trigonal SnSc₂MgO₆ (space group P3̄m1, trigonal)
functional: MACE-MPA-0+D3(BJ) (machine-learned potential)
E_f: -2.83 eV/atom